DFT results

Formula & Symmetry & Case & Method & Remark & Result \\
\hline
TaNb4C5 & R-3m & - & r²SCAN & - & modulus of rigidity (G) 194 GPa; tensile modulus 482 GPa \\
MnZnGe(001) slab & P4/nmm & - & RPBE & - & RPBE adsorption energy of O 0.795 eV \\
Mg4TeSe3 & Pmn2_1 & - & HSE & - & theoretical Eg^dir 3.49 eV \\
Ba2HfTiO6 & P4mm & - & r²SCAN (on a learned potential's structures, which DFT didn't relax again where its forces were small, with any size correction from that potential's own relaxations) & - & oxygen vacancy migration energy for three-dimensional diffusion 1.68 eV \\
Hf2GaC & P6_3/mmc & phosphorus interstitial & r²SCAN & - & change in total magnetic moment of the cell on adding one P atom 0.00 μ_B \\
CaGa2Sb2O7 & R32 & - & r²SCAN & - & modulus of rigidity (G) 22 GPa; tensile modulus 59 GPa \\
Y4Ge3 & I-43d & - & GGA-PBEsol & - & formation enthalpy -0.94 eV per atom \\
FeGa3 & P4_2/mnm & - & r²SCAN & - & density ρ 7.08 g cm⁻³; energy above the convex hull of competing phases -18 meV atom⁻¹; atomization energy per atom 3.40 eV per atom \\
Os2Ir & Cmcm & (021) surface & r²SCAN & - & specific surface energy 3.47 J/m^2 \\
ZrNbTe4 & C2/m & - & r²SCAN+D4 & - & density ρ 6.58 g cm⁻³; energy above the convex hull of competing phases 47 meV atom⁻¹; electronic density of states at the Fermi level N(EF) 0.54 per eV per atom \\
Ge3VS8F48 & P-1 & - & HSE & - & theoretical energy band gap 3.50 eV \\
Sr7Cu16CrO24 & Cm & - & r²SCAN & - & B0 103 GPa \\
AgCd8Zn23Te32 & P-42m & - & r²SCAN+rVV10 & - & B0 49 GPa \\
Sc3GaC3 & Pmma & - & r²SCAN+rVV10 & - & density ρ 3.98 g cm⁻³; energy above the convex hull of competing phases 28 meV atom⁻¹; atomization energy per atom 6.13 eV per atom; electronic density of states at the Fermi level N(EF) 0.27 per eV per atom \\
RhCu2Zn5 & I4/mmm & - & r²SCAN+rVV10 & - & formation enthalpy -0.24 eV per atom \\
Cu2ZnAl(110) slab & Pmm2 & - & r²SCAN & - & specific surface energy 0.96 J/m^2 \\
ScReAl & Imma & Li in dilute solid solution & r²SCAN & - & Li solution energy E_sol 0.51 eV; dissolution energy of lithium at saturation 0.51 eV; lattice volume change per dissolved lithium atom 2.3 Å³ \\
NiAlGe & F-43m & - & r²SCAN+rVV10 & - & atomic volume 14.5 A^3/atom \\
Ba3SnO4 & Pmn21 & - & r²SCAN & - & density ρ 6.09 g cm⁻³; energy above the convex hull of competing phases 72 meV atom⁻¹; atomization energy per atom 5.03 eV per atom \\
CsPI3 & P2_1/c & - & r²SCAN+rVV10 & - & total magnetic moment per atom 0.00 Bohr magnetons per atom \\
RbBiSiS4 & P2_1/c & - & r²SCAN & - & energy of the next band above the CBM at the same k-point, relative to the CBM 0.11 eV; minimum splitting between the top two valence bands near the VBM 0.00 eV; lowest hole effective mass in any crystal direction 1.27 m₀; largest principal effective mass of holes 7.47 m₀; splitting between the spin-up and spin-down valence band maxima 0.00 eV; vertical energy spacing from the valence band edge to the next band below 0.10 eV \\
Ag2TeS3 & Cc & (001) surface & r²SCAN+rVV10 & may be polar & specific surface energy 0.46 J/m^2 \\
Pt2Bi3Se(0001) slab & P-3m1 & - & r²SCAN & - & Ead of H using r²SCAN 0.52 eV; Ead of O using r²SCAN 1.44 eV; difference in adsorption energies (H minus O) at the r²SCAN level -0.91 eV \\
beta-MgMoO4 & - & selenium interstitial & the study of a defect (r²SCAN, against HSE06's band edges) & - & mid-gap defect formation energy in the most favourable chemical-potential limit 3.23 eV; midgap interstitial formation energy E_form relative to the elemental phase 3.23 eV \\